DFT results

When the O atom (of those within 4 Å) whose 1s level changes most at an O vacancy (charge +2) in amorphous In-Ga oxide (In:Ga = 3:1) is calculated with r²SCAN ΔSCF (remark: not checked against measurements; a learned potential made the glass; without the cell's charged background, about 0.2 eV higher per unit of positive charge; some sites aren't minima in HSE06; some sites include a lasting rearrangement of the glass), the average O 1s chemical shift from the mean oxygen binding energy in the defect-free film (35 sites) is 0.40 eV, the lowest O 1s core-level shift among 35 sites, relative to the mean O 1s binding energy of the defect-free film is -0.54 eV, the O 1s core-level shift (CLS) from the mean O 1s BE of the defect-free film, maximum across 35 sites is 1.10 eV, the average O 1s binding energy of the 7 sites bonded to 2 In and 1 Ga minus the average for O in the defect-free film is 0.28 eV, the average O 1s binding energy of the 6 sites bonded to 2 In and 2 Ga minus the average for O in the defect-free film is 0.79 eV and the O 1s BE shift vs. the defect-free film's O mean (average of the 6 sites with 3 In as bonded neighbors) is -0.11 eV.
When an added O atom (bonded to 2 Si at 1.60 to 1.62 Å with an angle of 125°; 0.7 Å into the amorphous SiO2 from the interface) at a Si dangling bond (backed by two N and one O) with added O (charge -1; 0.1 Å into the amorphous Si3N4 from the interface) in a stack of SiO<sub>2</sub>-on-Si<sub>3</sub>N<sub>4</sub> structure is calculated with HSE06 ΔSCF (remark: atoms' shifts narrowly missed their lab check; one small model of the interface; a lower structure may be missing), the O 1s XPS peak shift toward higher binding energy from the average position inside the amorphous SiO<sub>2</sub> before the defect is introduced is -0.84 eV.